{"formula": "gaseous SiHMe2⁻", "case": "singlet, anion of: hydridodimethylsilicon", "xc": "ωB97X-D3(BJ)", "distance from central Si to ligand H [Å]": 1.547, "distance from central Si to ligand C [Å]": 1.956, "∠C–Si–C [degrees]": 98, "angle between the Si–C and Si–H bonds [degrees]": 97}
{"formula": "first transition state in the aqueous cleavage of the Si-H bond of Si(OSiH3)(SiH3)2-H (a cluster model of silicon's native oxide) by water", "case": "3 further explicit waters, in pure water, associative path; at this point: Si-O forms and 2 H transfers", "xc": "B3LYP-D4/C-PCM", "d(Si–H) for the bond to the leaving group [Å]": 1.488, "modulus of the imaginary frequency ωi [1/cm]": 400, "forming Si–O bond distance [Å]": 1.880, "forming bond–leaving group bond angle [degrees]": 90}
{"formula": "the second transition state in the aqueous cleavage of the Si-H bond of Si(SiH3)(OH)2-H (a cluster model of silicon) by water", "case": "3 further explicit waters, in pure water, associative path; at this point: Si-H breaks and H transfer", "xc": "B3LYP-D4/C-PCM", "d(Si–H) for the bond to the leaving group [Å]": 1.734, "modulus of the imaginary frequency ωi [1/cm]": 956}
{"formula": "gas-phase proton-transfer reaction SiHCl3 + CH3CH(CH3)OH → SiCl3OCH(CH3)2 + H2", "xc": "ωB97X-D3(BJ)", "internuclear separation of the reacting Si–H bond in the first reactant [Å]": 1.47, "Mayer bond index for the Si-H bond that reacts in the first reactant": 0.94, "atomic charge of Si in the first reactant from Hirshfeld population analysis [e]": 0.35, "R_H–O (reacting bond in reactant 2) [Å]": 0.96, "H–O Mayer bond order in the second reactant (reacting bond)": 0.98}
{"formula": "intermediate in the insertion reaction SiHCl3 + SiH2 → SiH3SiCl3 in the gas phase", "case": "spin multiplicity 1, containing both the breaking and the forming bonds", "xc": "ωB97X-D3(BJ)", "length of the Si–H bond that is cleaved in the reaction [Å]": 1.91, "Si-H MBO (bond broken on reaction)": 0.26, "interatomic distance for the Si-Si bond made in the reaction [Å]": 2.37, "Mayer bond index for the Si-Si bond formed by the reaction": 0.69, "Si–H separation for the bond created by the reaction [Å]": 1.55, "Si-H Mayer bond order (bond formed by the reaction)": 0.68}
{"formula": "second transition state in the aqueous cleavage of the Si-H bond of Si(SiH3)3-H (a cluster model of silicon) by water (helped by HF)", "case": "3 further explicit waters, etchant at 1 mol/L, associative path; at this point: Si-H breaks and H transfer", "xc": "B3LYP-D4/C-PCM", "d(Si–H) for the bond to the leaving group [Å]": 1.779, "modulus of the imaginary frequency ωi [1/cm]": 412}
{"formula": "transition state in the aqueous oxidation of the Si-H bond of Si(SiH3)3-H (a cluster model of silicon) by peracetic acid", "case": "3 further explicit waters, etchant at 1 mol/L, one-step oxidation; at this point: Si-O forms, H-O forms, Si-H breaks, O-O breaks and 2 H transfers", "xc": "B3LYP-D4/C-PCM", "d(Si–H) for the bond to the leaving group [Å]": 1.597, "modulus of the imaginary frequency ωi [1/cm]": 786, "forming Si–O bond distance [Å]": 2.901, "forming bond–leaving group bond angle [degrees]": 10}
{"formula": "homogeneous gas reaction MoOCl4 + SiH4 → MoH(SiH3O)Cl4 (addition route)", "xc": "ωB97X-D3(BJ)", "remark": "a species has a lower, rearranged form", "silicon–hydrogen distance across the broken bond in the product [Å]": 4.27, "MBO(Si···H) for the cleaved bond in the product": 0.00, "newly formed Mo–H bond distance in the product [Å]": 1.62, "Mo-H Mayer BO (bond formed, product)": 0.86, "newly formed Si–O bond distance in the product [Å]": 1.69, "Si-O Mayer BO (bond formed, product)": 0.89}
{"formula": "second transition state in the aqueous oxidation of the Si-H bond of Si(OSiH3)2(SiH3)-H (a cluster model of silicon's native oxide) by H2O2", "case": "3 further explicit waters, etchant at 1 mol/L, multistep oxidation; at this point: H-O forms, Si-H breaks, O-O breaks and H transfer", "xc": "B3LYP-D4/C-PCM", "d(Si–H) for the bond to the leaving group [Å]": 1.598, "modulus of the imaginary frequency ωi [1/cm]": 647}
{"formula": "first intermediate in the aqueous cleavage of the Si-H bond of SiHF2-H by HF2⁻", "case": "3 further explicit waters, etchant at 1 mol/L, associative path; at this point: adduct", "xc": "B3LYP-D4/C-PCM", "d(Si–H) for the bond to the leaving group [Å]": 1.477}
{"formula": "intermediate in the aqueous oxidation of the Si-H bond of SiH(SiH3)2-H (a cluster model of silicon) by ClO⁻", "case": "3 further explicit waters, etchant at 1 mol/L, multistep oxidation; at this point: adduct", "xc": "B3LYP-D4/C-PCM", "d(Si–H) for the bond to the leaving group [Å]": 1.556, "Si–O distance to the incoming group [Å]": 2.052, "bond angle between the newly attached and departing groups [degrees]": 175}
{"formula": "fifth transition state in the aqueous oxidation of the Si-H bond of SiHF2-H by HO2⁻", "case": "3 further explicit waters, etchant at 1 mol/L, multistep oxidation; at this point: H-O forms, Si-H breaks, O-O breaks and H transfer", "xc": "B3LYP-D4/C-PCM", "d(Si–H) for the bond to the leaving group [Å]": 1.614, "modulus of the imaginary frequency ωi [1/cm]": 720}
{"formula": "first transition state in the aqueous oxidation of the Si-H bond of Si(OSiH3)3-H (a cluster model of silicon's native oxide) by H2O2 with F⁻", "case": "3 further explicit waters, etchant at 1 mol/L, its parts already together, multistep oxidation; at this point: Si-O forms and H transfer", "xc": "B3LYP-D4/C-PCM", "d(Si–H) for the bond to the leaving group [Å]": 1.474, "modulus of the imaginary frequency ωi [1/cm]": 77, "forming Si–O bond distance [Å]": 2.018, "forming bond–leaving group bond angle [degrees]": 76}
{"formula": "the second transition state in the aqueous cleavage of the Si-H bond of SiH(SiH3)2-H (a cluster model of silicon) by water (helped by NH3)", "case": "3 further explicit waters, etchant at 1 mol/L, associative path; at this point: Si-H breaks and H transfer", "xc": "B3LYP-D4/C-PCM", "d(Si–H) for the bond to the leaving group [Å]": 1.938, "modulus of the imaginary frequency ωi [1/cm]": 1130}
{"formula": "gaseous SiHF2Br⁺", "case": "doublet, cation of: bromodifluorosilane", "xc": "ωB97X-D3(BJ)", "silicon–hydrogen distance [Å]": 1.454, "distance from central Si to ligand F [Å]": 1.552, "silicon–bromine distance [Å]": 2.421, "narrowest Br–Si–F angle [degrees]": 97, "widest Br–Si–F angle [degrees]": 99, "angle between the Si–Br and Si–H bonds [degrees]": 107}
{"formula": "first transition state in the aqueous cleavage of the Si-H bond of Si(OH)2F-H by HF", "case": "3 further explicit waters, etchant at 1 mol/L, associative path; at this point: Si-F forms and 2 H transfers", "xc": "B3LYP-D4/C-PCM", "d(Si–H) for the bond to the leaving group [Å]": 1.462, "modulus of the imaginary frequency ωi [1/cm]": 180, "forming Si–F bond distance [Å]": 2.292, "forming bond–leaving group bond angle [degrees]": 79}
{"formula": "product complex of the gas-phase ligand exchange SiH3N(CH3)2 + Al(C2H5)3 → SiH2(CH2CH3)(N(CH3)2) + AlH(C2H5)2", "case": "spin singlet", "xc": "ωB97X-D3(BJ)", "length of the Si–H bond that is cleaved in the reaction [Å]": 4.34, "Si-H MBO (bond broken on reaction)": 0.00, "length of the Al–C bond that is cleaved in the reaction [Å]": 3.64, "Al-C MBO (bond broken on reaction)": 0.00, "Si–C separation for the bond created by the reaction [Å]": 1.86, "Si-C Mayer bond order (bond formed by the reaction)": 1.10}
{"formula": "first intermediate in the aqueous cleavage of the Si-H bond of SiH(SiH3)2-H (a cluster model of silicon) by OH⁻", "case": "2 further explicit waters, etchant at 1 mol/L, associative path; at this point: adduct", "xc": "B3LYP-D4/C-PCM", "d(Si–H) for the bond to the leaving group [Å]": 1.594, "Si–O distance to the incoming group [Å]": 1.901, "bond angle between the newly attached and departing groups [degrees]": 177}
{"formula": "transition state of the gas-phase reaction MoO2Br2 + SiH(NH2)3 → MoH(O)(OSi(NH2)3)Br2", "case": "singlet path; second reactant: a molecular model of a hydride on nitride; surface modeled: silicon nitride", "xc": "ωB97X-V", "remark": "another of the model's groups binds in the highest saddle, which may lie too low", "r(Si–H) for the bond being broken [Å]": 1.69, "Mayer bond index of the breaking Si···H bond": 0.42, "forming Mo–H bond length [Å]": 1.82, "MBO(Mo···H) for the bond being formed": 0.51, "forming Si–O bond length [Å]": 2.09, "MBO(Si···O) for the bond being formed": 0.44}
{"formula": "second transition state in the aqueous cleavage of the Si-H bond of Si(OSiH3)3-H (a cluster model of silicon's native oxide) by water (helped by ethylenediamine)", "case": "3 further explicit waters, etchant at 1 mol/L, associative path; at this point: Si-H breaks and 2 H transfers", "xc": "B3LYP-D4/C-PCM", "d(Si–H) for the bond to the leaving group [Å]": 1.958, "modulus of the imaginary frequency ωi [1/cm]": 966}
{"formula": "gaseous SiH3SiH⁻", "case": "doublet, anion of: silylsilylene", "xc": "ωB97X-D3(BJ)", "distance from central Si to ligand H [Å]": 1.541, "Si–Si separation [Å]": 2.342, "H-Si-Si angle (at the central atom) [degrees]": 90}
{"formula": "second transition state in the aqueous cleavage of the Si-H bond of Si(OSiH3)3-H (a cluster model of silicon's native oxide) by F⁻", "case": "3 further explicit waters, etchant at 1 mol/L, associative path; at this point: Si-O forms, Si-H breaks and 2 H transfers", "xc": "B3LYP-D4/C-PCM", "d(Si–H) for the bond to the leaving group [Å]": 2.363, "modulus of the imaginary frequency ωi [1/cm]": 1117}
{"formula": "gas-phase proton-transfer reaction SiHCl3 + (CH3)2NNH2 → SiCl3NHN(CH3)2 + H2", "xc": "ωB97X-D3(BJ)", "internuclear separation of the reacting Si–H bond in the first reactant [Å]": 1.47, "Mayer bond index for the Si-H bond that reacts in the first reactant": 0.94, "atomic charge of Si in the first reactant from Hirshfeld population analysis [e]": 0.35, "R_H–N (reacting bond in reactant 2) [Å]": 1.01, "H–N Mayer bond order in the second reactant (reacting bond)": 0.99}
{"formula": "gaseous SiH2(nPr)⁺", "case": "singlet, cation of: dihydrido(propyl)silicon", "xc": "ωB97X-D3(BJ)", "distance from central Si to ligand H [Å]": 1.473, "distance from central Si to ligand C [Å]": 1.832, "narrowest C–Si–H angle [degrees]": 119, "widest C–Si–H angle [degrees]": 124, "∠H–Si–H [degrees]": 116}
{"formula": "the fourth transition state in the aqueous oxidation of the Si-H bond of Si(NH2)3-H (a cluster model of hydrogen-rich nitride or polysilazane) by H2O2", "case": "3 further explicit waters, etchant at 1 mol/L, multistep oxidation; at this point: 2 H transfers", "xc": "B3LYP-D4/C-PCM", "d(Si–H) for the bond to the leaving group [Å]": 1.503, "modulus of the imaginary frequency ωi [1/cm]": 562}
{"formula": "gaseous SiH3(SH)⁺", "case": "doublet, cation of: (sulfanyl)silane", "xc": "ωB97X-D3(BJ)", "distance from central Si to ligand H [Å]": 1.467, "silicon–sulfur distance [Å]": 2.265, "smallest hydrogen–silicon–hydrogen angle [degrees]": 116, "largest hydrogen–silicon–hydrogen bond angle [degrees]": 117, "narrowest H–Si–S angle [degrees]": 100, "widest H–Si–S angle [degrees]": 102}
{"formula": "the second transition state in the aqueous cleavage of the Si-H bond of Si(SiH3)(CH3)(OH)-H (a cluster model of silicon with carbon) by HF2⁻", "case": "3 further explicit waters, etchant at 1 mol/L, associative path; at this point: Si-H breaks and H transfer", "xc": "B3LYP-D4/C-PCM", "d(Si–H) for the bond to the leaving group [Å]": 1.765, "modulus of the imaginary frequency ωi [1/cm]": 424}
{"formula": "gaseous SiH2(PH3)", "case": "name: dihydrido(phosphine)silicon", "xc": "ωB97X-D3(BJ)", "distance from central Si to ligand H [Å]": 1.521, "silicon–phosphorus distance [Å]": 2.293, "∠H–Si–H [degrees]": 95, "angle between the Si–H and Si–P bonds [degrees]": 86}
{"formula": "the transition state of the gas-phase protolysis SiH(CH3)3 + HCl → SiCl(CH3)3 + H2", "case": "singlet path", "xc": "ωB97X-D3(BJ)", "r(Si–H) for the bond being broken [Å]": 1.77, "Mayer bond index of the breaking Si···H bond": 0.35, "r(H–Cl) for the bond being broken [Å]": 1.80, "Mayer bond index of the breaking H···Cl bond": 0.22, "forming Si–Cl bond length [Å]": 2.63, "MBO(Si···Cl) for the bond being formed": 0.49}
{"formula": "gaseous SiH2Me2", "xc": "PBE0-D3(BJ)", "Si-H bond distance, center to ligand [Å]": 1.491, "Si-C bond distance, center to ligand [Å]": 1.871, "IAO atomic charge at the Si centre [e]": 0.84, "central-atom Si charge from Bader charge analysis [e]": 2.77}
{"formula": "TS of the ligand exchange SiH2I2(g) + SiH2Cl2(g) → SiHClI2(g) + SiH3Cl(g)", "case": "on the singlet potential energy surface", "xc": "ωB97X-D3(BJ)", "forming Si–H bond length [Å]": 1.63, "MBO(Si···H) for the bond being formed": 0.42}
{"formula": "second transition state in the aqueous oxidation of the Si-H bond of SiH(SiH3)2-H (a cluster model of silicon) by H2O2 with F⁻", "case": "3 further explicit waters, etchant at 1 mol/L, its parts already together, multistep oxidation; at this point: H-O forms, Si-H breaks, O-O breaks and H transfer", "xc": "B3LYP-D4/C-PCM", "d(Si–H) for the bond to the leaving group [Å]": 1.659, "modulus of the imaginary frequency ωi [1/cm]": 729}